DFT results

1. K2 Mn1 Na1 O4 [Fddd]: r²SCAN+U gap slope with pressure 3.9 meV/GPa, calculated gap slope with log volume -0.17 eV, calculated least direct gap slope with log volume -0.17 eV, log moment slope with log volume 0.09, hydrostatic bulk modulus 43.4 GPa